Q: What does r²SCAN+rVV10 give for BaO₂(110) (#205)?
A: The specific surface energy is 0.33 J/m2.

Q: What does HSE06 give for Cd4Si2O7F2 (P21/c)?
A: The cell volume per atom is 13.2 Å3/atom.

Task: estimate the r²SCAN+rVV10 result for Pb₄ZrTiO₁₂ (#65).
Answer: cell volume per atom 13.1 Å3/atom

Task: estimate the r2SCAN result for Ba₃PdGe₂ (#63).
Answer: cell volume per atom 32.8 Å3/atom

Q: What does r²SCAN+rVV10 give for La₂RuIr₅(101̄0) (#164)?
A: The WF is 3.58 eV.

Task: estimate the HSE06 result for BaMg₃Ga₂Ge₂O₁₀Cl₂ (#2).
Answer: computed direct band gap 4.47 eV, density 4.29 g/cc and E_hull (compound itself excluded from the hull) 171 meV per atom

Task: estimate the r2SCAN result for RbSc₂Hf₄TiN₈ (#166).
Answer: formation enthalpy -1.84 eV atom⁻¹

Task: estimate the r2SCAN result for MgRhSn₂ (#14).
Answer: density 7.39 g/cc, E_hull (compound itself excluded from the hull) 112 meV per atom, atomization energy per atom 3.71 eV atom⁻¹ and electronic density of states at the Fermi level N(E_F) 0.38 per eV per atom

Task: estimate the vdW-DF-cx result for K₂Sr₇Te₈ (#164).
Answer: density 4.50 g/cc and E_hull (compound itself excluded from the hull) 45 meV per atom

Q: What does r²SCAN+rVV10 give for Cd₂In₈SnSe₃S₁₃ (#160)?
A: The magnetization M is 0.00 Bohr magnetons per atom.

Task: estimate the r²SCAN0 result for NbO(AsO₄) (#85).
Answer: computed direct band gap 6.48 eV, density 4.74 g/cc and E_hull (compound itself excluded from the hull) -56 meV per atom

Task: estimate the r2SCAN result for Hf₄MoC₅ (#12).
Answer: cell volume per atom 12.0 Å3/atom

Q: What does r2SCAN give for ScPt₆Zn (#123)?
A: The cell volume per atom is 15.2 Å3/atom.

Task: estimate the r2SCAN result for CsRbSn₂P₂(112̄0) (#156).
Answer: specific surface energy 0.40 J/m2

Task: estimate the r2SCAN result for W₈Fe₂Al (#139).
Answer: cell volume per atom 15.1 Å3/atom

Task: estimate the r2SCAN result for Hf₄AuH₃ (#115).
Answer: cell volume per atom 14.1 Å3/atom